1. rutile TiO2 (space group P4_2/mnm), scandium-on-titanium substitution: DFT-r2SCAN displacement of the Sc atom from the lattice site (charge +1) 0.12 Å